Q: What does PBEsol give for Nb2IrAl3 (P63/mmc)?
A: The formation energy is -0.60 eV per atom.